Computed values

compound; system; method; result
intermediate in the aqueous cleavage of the Hf-O bond of Hf(OH)3-OZr(OH)3 (a cluster model of doped or mixed HfO2) by F⁻; "3 further explicit waters, etchant at 1 mol/L, a path on which the metal first binds the new group; at this point: with the bond whole and a new group other than water on the metal"; ωB97M-V/SMD//B3LYP-D4; "Hf-O Wiberg bond order (bond to the leaving group) 0.47; intrinsic atomic orbital charge on the central Hf 1.73 e; intrinsic atomic orbital charge on the leaving O -0.83 e; Hf-F Wiberg bond order (new bond) 0.60"
third transition state in the aqueous cleavage of the Hf-O bond of Hf(OSiH3)2(OH)-OSiH3 (a cluster model of a silicate of Hf) by HF2⁻; "3 further explicit waters, etchant at 1 mol/L, a path on which the metal first binds the new group; at this point: H transfer"; ωB97M-V/SMD//B3LYP-D4; "Hf-O Wiberg bond order (bond to the leaving group) 0.41; intrinsic atomic orbital charge on the central Hf 1.73 e; intrinsic atomic orbital charge on the leaving O -0.93 e"
second intermediate in the aqueous cleavage of the Hf-O bond of Hf(OSiH3)2(OH)-OSiH3 (a cluster model of a silicate of Hf) by HCl; "3 further explicit waters, etchant at 1 mol/L, its parts already together, a path on which the metal first binds the new group; at this point: with the bond whole and a new group other than water on the metal"; ωB97M-V/SMD//B3LYP-D4; "Hf-O Wiberg bond order (bond to the leaving group) 0.32; intrinsic atomic orbital charge on the central Hf 1.62 e; intrinsic atomic orbital charge on the leaving O -0.84 e; Hf-Cl Wiberg bond order (new bond) 0.60"